Calculated properties

| Formula | Space group | Theory | Result |
|---|---|---|---|
| C12H14N2O3 | P-1 | r2SCAN+rVV10 | effective mass mn* for electrons 12° away from the a axis 5.8 m_0; me* at 5° from the (010) plane normal 16 m_0; me* (12° from c*) 26 m_0 |
| Pb2InP3O11 | P21/c | r²SCAN | effective electron mass in the b direction 2.0 m_0; electron effective mass along the a axis 2.3 m_0; conduction-band effective mass normal to the (001) plane 46 m_0 |
| BaZnOS | Cmcm | r²SCAN | electron effective mass along the a axis 0.25 m_0; effective electron mass in the b direction 0.58 m_0; electron effective mass along c 0.99 m_0 |
| C11H6Cl2FN | P-1 | r2SCAN+rVV10 | effective mass of electrons at an angle of 5° to the normal of the (100) plane 2.9 m_0; me* at 7° from [011] 4.9 m_0; me* at 13° from [01−1] 11 m_0 |
| Tl3PS4 | Pnma | r2SCAN+rVV10 | electron effective mass along the a axis 0.86 m_0; electron effective mass along c 1.6 m_0; effective electron mass in the b direction 2.4 m_0 |
| C5H9N5S | P21/c | r2SCAN+rVV10 | effective mass mn* for electrons 12° away from the a axis 1.3 m_0; effective electron mass in the b direction 4.3 m_0; me* (12° from c*) 4.7 m_0 |
| Bi2LaK3S6 | C2/m | r2SCAN+rVV10 | electron effective mass along the a axis 0.58 m_0; effective electron mass in the b direction 0.60 m_0; conduction-band effective mass normal to the (001) plane 14 m_0 |
| S2Cl2 | Fdd2 | r2SCAN+rVV10 | electron effective mass along c 2.7 m_0; effective electron mass in the b direction 3.3 m_0; electron effective mass along the a axis 7.1 m_0 |
| Sr3As2 | Pnma | r2SCAN+rVV10 | effective electron mass in the b direction 0.24 m_0; electron effective mass along the a axis 0.31 m_0; electron effective mass along c 0.33 m_0 |
| Al4SrO7 | C2/c | r²SCAN | effective mass mn* for electrons 22° away from the a axis 0.42 m_0; effective electron mass in the b direction 0.45 m_0; me* (22° from c*) 0.45 m_0 |
| CoSeO3·H2O | P21/c | r2SCAN+U+rVV10 | effective electron mass in the b direction 25 m_0 |
| Al2Sr2BaAs4 | C2/m | r2SCAN+rVV10 | effective electron mass in the b direction 0.14 m_0; me* at 20° from [10−1] 0.88 m_0; me* at 20° from [101] 1.6 m_0 |
| Pb3GeO5 | P21 | r²SCAN | effective electron mass in the b direction 0.40 m_0; me* at 10° from [101] 0.99 m_0; me* at 8° from [10−1] 1.8 m_0 |
| C6H16N2S4W | P-1 | r2SCAN+rVV10 | electron effective mass along the a axis 0.99 m_0; electron effective mass at 2° from the c axis 3.5 m_0; me* (⊥ ac) 44 m_0 |
| CrSrO3 | P21/m | r2SCAN+U | me* at 5° from [101] 20 m_0; effective electron mass in the b direction 34 m_0 |
| C12H18NiO4 | P-1 | r2SCAN+rVV10 | me* at 23° from [111] 18 m_0; effective mass of electrons at an angle of 14° to the crystallographic b axis 26 m_0 |